DFT results

Ti diffusion along the Σ13 (31-40)[0001] symmetric tilt grain boundary in hcp Ru | r²SCAN (remark: this method missed its lab check; may depend on the cell's width) | Ti interstitial(cy) migration barrier along [5-720] 2.44 eV